Simulation summary

Compound & Space group & Case & Method & Remark & Result & experiment \\
\hline
Zr12HfMg3 & #123 & Mg-site Cu (Cu_Mg) (site 1 of 2), site fraction 1/6 & SG4 & - & density of states within about 0.4 eV of the Fermi level 1.145 states/eV per atom & - \\
M'-TaGdO4 & - & (010) face, t_film = 10.9 Å & HISS & doubtful: the k-points may have missed a band edge, or a crossing of bands & calculated band gap 6.47 eV & - \\
Ba4AlIn3Sn4H4 & P3m1 & - & MACE-MPA-0 (machine-learned potential) & - & energy of formation -0.48 eV/atom & - \\
AgAu2Pd5 & #55 & neutral Ag-on-Au antisite defect (Ag_Au), pure-element reservoirs, 32-atom supercell & MS-B86bl & doubtful: it includes the strain energy of another functional's geometry & defect formation energy 0.17 eV & - \\
PbO2 & #62 & - & PBEsol+D3(BJ) & doubtful: it includes the strain energy of another functional's geometry & energy of formation -1.00 eV/atom & PbO2 (tetragonal, P42/mnm): formation enthalpy = -277.4 kJ/mol (298 K) \\
ordered TaPtSi0.5Ge0.5 & #6 & - & HSE & - & calculated band gap 0.00 eV & - \\
SnInSrH & #156 & - & HSE & - & volume 24.8 Å³/atom & - \\
AlSr2GeAs & #2 & - & r²SCAN & - & lattice constant a 4.283 Å; lattice constant b 7.671 Å; lattice constant c 9.499 Å & - \\
RuY3Ba & - & film, in (001) orientation,, film thickness ~13 Å, plane indexed on the ordered lattice, La replacing the outermost Ba atoms & vdW-DF-cx & - & density of states within about 0.2 eV of the Fermi level 1.441 states/eV per atom & - \\
ZnNaKSe2 & #15 & - & HSE & - & shortest distance between two atoms 2.476 Å & - \\
ordered Mg0.2Hg0.8Te & #8 & Te-site Bi (Bi_Te) (site 5 of 5), site fraction 1/15 & MS1 & doubtful: it includes the strain energy of another functional's geometry & substitution energy 1.43 eV & - \\
Al2Ni3PdHf2 & #115 & Ni-site Fe (Fe_Ni) (site 2 of 3), site fraction 1/12 & r2SCAN+rVV10 & - & substitution energy 0.83 eV & - \\